Calculated properties

Y2Ni3AgGe4 (P-4m2) by DFT (r2SCAN) => Bader volume averaged over Y sites 15.3 Å3, Bader volume averaged over Ni sites 14.8 Å3, Bader volume averaged over Ag sites 18.6 Å3, Bader volume averaged over Ge sites 18.2 Å3